First-principles data

HSE06 gives near-interface C interstitial in nitrided SiO₂/4H-SiC on the polar faces (0.6 Å into the amorphous SiO2 from interface 2, the C face, (000-1), of 4H-SiC against nitrided SiO2, bonded to 1 N + 1 O + 1 Si at charge +2, bonded to 1 N + 1 O + 2 Si at charge -2) (remark: one site in one model; a metastable level; its depth differs with its charge; this method missed its lab check) a thermodynamic transition level ε(+2/+1) relative to the 4H-SiC valence band maximum of 0.26 eV, a thermodynamic charge-transition level ε(+2/+1) below the conduction-band minimum of 4H-SiC of 2.88 eV, a +2/+1 trap level above the valence band edge of amorphous SiO₂ of 2.53 eV and an E_C − E_t (+2/+1, a-SiO₂) of 4.94 eV. r2SCAN predicts that C_i near the Al₂O₃/4H-SiC(0001) interface (3.1 Å into the amorphous Al2O3 from interface 1, the Si face, (0001), of 4H-SiC against Al2O3, bonded to 1 Al + 2 O at charge +2, bonded to 4 Al at charge -4) (remark: one site in one model; a metastable level in HSE06; includes a wider rearrangement of the stack; the defect moves or rebonds away from this site; its depth differs with its charge; the same calculation in HSE06 missed its lab check) has a thermodynamic transition level ε(-2/-3) relative to the 4H-SiC valence band maximum of 0.77 eV.